Calculations on Zr substituting for Lu in GeLuScTiO6 (R3) (1 in 4) with DFT (LDA) yield a lattice constant a of 5.274 Å, a lattice constant c of 14.74 Å, a mean distance from the doped site to its 6 nearest neighbours of 2.126 Å and a change in volume per atom of -0.432 %.
Calculations on a (110)-oriented slab of vanadium monoboride (VB) (about 8 Å thick, with Ta for the outermost V) with DFT (LDA) yield a theoretical band gap of 0.00 eV.
With DFT (PBEsol), we obtain for Hf substituting for Zr in ZrTiSi2 (Pmn21) (25% Hf) a density of states within about 0.4 eV of the Fermi level of 0.378 states/eV per atom.
Calculations on hexagonal tantalum diboride (under +0.75% of biaxial strain in the (0001) plane) with DFT (PBE) yield a density of states within about 0.4 eV of the Fermi level of 0.323 states/eV per atom.